First-principles data

At the DFT (LDA) level, Mg6TiO8 (Fm-3m, #225) shows a bulk elastic modulus of 153 GPa.